* Lu$_{2}$Ge$_{2}$O$_{7}$ (space group P$\bar{1}$, triclinic), Co at the Lu position, crystallographic site 2i, (x, y, z) = (0.23, 0.45, 0.24): r2SCAN with HSE06 band edges (remark: further charges may be stable) photoluminescence linewidth at 300 K for recombination of a conduction-band electron with the defect in charge state 0 0.66 eV
* Li8Nb2O9 (space group P-1), Li vacancy, site 2i at 0.45 0.12 0.26: r2SCAN with HSE06 band edges photoluminescence linewidth at 300 K for recombination of a conduction-band electron with the defect in charge state 0 0.83 eV
* LaSb$_{3}$O$_{9}$ (space group Cmcm, orthorhombic), W at the Sb position, site (0, 0.38, 0.59), multiplicity 8, Wyckoff letter f: r2SCAN with HSE06 band edges (remark: further charges may be stable) FWHM at 300 K of the luminescence from hole capture by a centre of charge 0 0.66 eV
* MgCrO$_{4}$ (space group Cmcm, orthorhombic), P at the Cr position: r2SCAN with HSE06 band edges (remark: further charges may be stable) photoluminescence linewidth at 300 K for recombination of a conduction-band electron with the defect in charge state 0 0.61 eV